Computed values

## tetragonal PaCr2CuO8 (space group I-4m2, tetragonal)
r2SCAN+U results
nearest neighbours (Cr–O): 1.67 Å
nearest neighbours (Pa–O): 2.12 Å
nearest neighbours (Cu–O): 2.20 Å

## cubic HgMg3Po4 (space group P-43m, cubic)
r2SCAN+rVV10 results
nearest neighbours (Mg–Po): 2.87 Å
nearest neighbours (Hg–Po): 2.93 Å

## NaHgPS4 (space group I-4)
r2SCAN+rVV10 results
nearest neighbours (P–S): 2.05 Å
nearest neighbours (Hg–S): 2.55 Å
nearest neighbours (Na–S): 2.70 Å

## LaNpTe6 (space group Amm2)
r2SCAN+rVV10 results
nearest neighbours (Te–Te): 3.10 Å
nearest neighbours (Np–Te): 3.23 Å
nearest neighbours (La–Te): 3.26 Å

## monoclinic MoCrCsF6 (space group C2/c, monoclinic)
r2SCAN+U results
nearest neighbours (Cr–F): 2.01 Å
nearest neighbours (Mo–F): 2.03 Å
nearest neighbours (Cs–F): 2.96 Å

## monoclinic FeYRbBr6 (space group C2, monoclinic)
r2SCAN+U+rVV10 results
nearest neighbours (Fe–Br): 2.64 Å
nearest neighbours (Y–Br): 2.78 Å
nearest neighbours (Rb–Br): 3.36 Å

## Ta2NbSe2S4 (space group P3m1)
r2SCAN+rVV10 results
nearest neighbours (Ta–S): 2.48 Å
nearest neighbours (Nb–Se): 2.59 Å

## tetragonal Sn4PdNi (space group P4/mmm, tetragonal)
r²SCAN results
nearest neighbours (Ni–Sn): 2.72 Å
nearest neighbours (Pd–Sn): 2.78 Å